Simulation summary

compound	space group	case	theory	remark	result
AlNiPt2Co2	-	(010) thin film, film thickness ~7 Å, plane indexed on the ordered lattice, Ru replacing the outermost Al atoms	DFT (LDA)	-	density of states within about 0.2 eV of the Fermi level 1.501 states/eV per atom; spin polarisation near the Fermi level -43.97 %; largest spin moment on one atom 1.690 μB
Au2Nb3	-	(110) thin film, ≈10-Å-thick layer	DFT-r2SCAN	-	density of states within about 0.2 eV of the Fermi level 0.703 states/eV per atom
Pt2FeTa	I4/mmm, No. 139	-	rev-vdW-DF2	-	density of states within about 0.2 eV of the Fermi level 0.635 states/eV per atom; mean Fermi velocity 3.499 10⁵ m/s; spin polarisation near the Fermi level -46.58 %; largest spin moment on one atom 2.169 μB
AlGa3La	I4mm, No. 107	(100) facet, film 6.7 angstroms in thickness	HSEsol	doubtful	density of states within about 0.2 eV of the Fermi level 0.324 states/eV per atom
MoVTaC2	R3m, No. 160	(11-20) facet, film 9.1 angstroms in thickness	optB88-vdW	-	density of states within about 0.2 eV of the Fermi level 0.683 states/eV per atom
InMgSr3	Cmcm, No. 63	-	DFT-HSE06	-	density of states within about 0.2 eV of the Fermi level 0.555 states/eV per atom
Nb2PtS4Se2	C2/m, No. 12	-	r²SCAN+D3(BJ)	-	density of states within about 0.2 eV of the Fermi level 0.169 states/eV per atom
Zr4NS	I41md, No. 109	(110) facet, film 8.4 angstroms in thickness	optB86b-vdW	-	density of states within about 0.2 eV of the Fermi level 0.983 states/eV per atom
PdRhAs	P-62m, No. 189	(10-10) facet, film 16.7 angstroms in thickness	DFT-HSE06	-	density of states within about 0.2 eV of the Fermi level 0.204 states/eV per atom
Bi3Au2	P63/mmc, No. 194	(0001) facet, film 13.3 angstroms in thickness	DFT (LDA)	doubtful	density of states within about 0.2 eV of the Fermi level 0.601 states/eV per atom
Mo3TaTi	Fmm2, No. 42	(110) facet, film 10.4 angstroms in thickness	BEEF-vdW	doubtful: the average over energy may be far from the value at the Fermi level itself, and can even change the other way	density of states within about 0.2 eV of the Fermi level 1.024 states/eV per atom
AlAuNiHf	P-3m1, No. 164	-	WC	-	density of states within about 0.2 eV of the Fermi level 0.466 states/eV per atom
MgTi2Ir2	-	(101) film, about 11 Å thick (on the ordered crystal's own axes), with Co for the outermost Ir	DFT-HSE06	-	density of states within about 0.2 eV of the Fermi level 0.487 states/eV per atom
Ni2Mo	Cmcm, No. 63	(001) facet, film 6.2 angstroms in thickness	MS1	-	density of states within about 0.2 eV of the Fermi level 0.784 states/eV per atom
AgAuZr2	I4/mmm, No. 139	-	mTASK	-	density of states within about 0.2 eV of the Fermi level 0.917 states/eV per atom; mean Fermi velocity 5.517 10⁵ m/s
Sc3SbSe2	C2/c, No. 15	(010) facet, film 17.6 angstroms in thickness	vdW-DF3-opt1	-	density of states within about 0.2 eV of the Fermi level 0.613 states/eV per atom
Au2NiMo	P4mm, No. 99	(110) facet, film 7.8 angstroms in thickness	DFT-r2SCAN	-	density of states within about 0.2 eV of the Fermi level 0.661 states/eV per atom
WV2HfN2	P4mm, No. 99	(110) facet, film 4.3 angstroms in thickness	DFT-PBEsol	-	density of states within about 0.2 eV of the Fermi level 0.967 states/eV per atom
Cu3Ti	P63/mmc, No. 194	(10-10) facet, film 9.2 angstroms in thickness	DFT-HSE06	-	density of states within about 0.2 eV of the Fermi level 0.447 states/eV per atom
Mg3La2Pd2	C2/m	-	r²SCAN+SOC	-	density of states within about 0.2 eV of the Fermi level 0.601 states/eV per atom
Cu2Au7	P-62m, No. 189	(10-10) facet, film 13.3 angstroms in thickness	BEEF-vdW	-	density of states within about 0.2 eV of the Fermi level 0.268 states/eV per atom
YNi2Zn	Pmma	(001) surface, 19.6 Å film	DFT-r2SCAN	-	density of states within about 0.2 eV of the Fermi level 0.639 states/eV per atom
RhLaGe	I41md, No. 109	(110) facet, film 12.2 angstroms in thickness	r²SCAN+D3(BJ)-ATM+SOC	-	density of states within about 0.2 eV of the Fermi level 0.642 states/eV per atom
Zn3Cu2Sc2	C2/m, No. 12	-	HSE12s	-	density of states within about 0.2 eV of the Fermi level 0.446 states/eV per atom
Ti2ZnN	Cmcm	(001) surface, 6.2 Å film	rVV10	-	density of states within about 0.2 eV of the Fermi level 0.785 states/eV per atom
Mo5WTa6	Immm, No. 71	(001) facet, film 13.5 angstroms in thickness	DFT-HSE06	-	density of states within about 0.2 eV of the Fermi level 0.646 states/eV per atom
Co2BaSi2	I4/mmm, No. 139	(100) facet, film 7.8 angstroms in thickness	DFT-HSE06	-	density of states within about 0.2 eV of the Fermi level 0.441 states/eV per atom
Mg6Rh2Pd	P-3m1	(10-10) surface, 7.8 Å film	DFT-r2SCAN	-	density of states within about 0.2 eV of the Fermi level 0.393 states/eV per atom
Sn4Au5	I4/m, No. 87	(001) facet, film 8.1 angstroms in thickness	DFT-HSE06	doubtful	density of states within about 0.2 eV of the Fermi level 0.353 states/eV per atom
YAu	Cmcm	(100) surface, 5.5 Å film	DFT-PBEsol	-	density of states within about 0.2 eV of the Fermi level 0.742 states/eV per atom
SnNbTiHf	P4mm, No. 99	(110) facet, film 4.9 angstroms in thickness	r²SCAN+SOC	-	density of states within about 0.2 eV of the Fermi level 1.210 states/eV per atom
Mo10W	C2/m, No. 12	(100) facet, film 4.8 angstroms in thickness	DFT-HSE06	-	density of states within about 0.2 eV of the Fermi level 0.669 states/eV per atom